Crystal, Symmetry, System, Functional, Remark, Result, observed
Ga2BSbAs2(11-20) surface, P3m1, 5.8 Å slab, r2SCAN, -, electron affinity (EA) 4.90 eV, -
Fe2CoNi intermetallic, P4/mmm, "Ga_Co center, doped with 12.5% gallium", r2SCAN, -, density of electronic states g(E) within roughly 0.4 eV on either side of the Fermi level 0.760 states/eV per atom; degree of spin polarisation around E_F -63.58 %; M_tot per cell 59.99 Bohr magnetons; maximum atom-resolved spin moment 2.801 Bohr magnetons, -
RuPt3 intermetallic, Imm2, -, SevenNet-0 (machine-learned potential), -, formation energy per atom 0.08 eV atom⁻¹, -
LiZn, Fd-3m, -, PBE+D3(BJ), -, density of electronic states g(E) within roughly 0.2 eV on either side of the Fermi level 0.292 states/eV per atom; mean carrier speed at the Fermi energy 10.39 10⁵ m/s, -
Zn2PBr, R3m, "two-dimensional (2D) nanosheet, 4L", LDA, -, energy of cleavage 0.20 J m⁻², -
Nb2SbO7F, Amm2, -, PBE, -, directional harmonic mean hole mass ⟨1/m_h*⟩⁻¹ 1.870 m0, -
TiSiC2, R3m, "Sb_Si center, ε_biaxial = -1%, strain plane (0001) in the ordered-cell basis, doping level 1/16", PBE, doubtful: it includes the strain energy of another functional's geometry, ΔE_sub 2.76 eV, -
ordered AlP0.8As0.2, R3m, "Va_Al× center (site 3 of 5), 30-atom cell, chemical potentials of the pure elements", PET-OMat-S+D3(BJ) (machine-learned potential), -, defect formation energy 5.11 eV, -
Si3CGe2(11-20) surface, P3m1, 7.3 Å slab, LDA, -, work function Φ 4.86 eV, -
Sn2Si3CGe4, Cm, -, PET-MAD-S 1.6 (machine-learned potential), -, formation energy per atom 0.25 eV atom⁻¹, -
ZrTiSi2, Pmn21, "V substituting for Ti, 1 in 8", r2SCAN, -, density of electronic states g(E) within roughly 0.4 eV on either side of the Fermi level 0.367 states/eV per atom, -
zinc germanium nitride(010) surface, P21/c, 15.9 Å slab, HSE06@PBE, -, calculated band gap 2.85 eV, bulk ZnGeN2 (Pna21): band gap 3.3 eV (approximate value)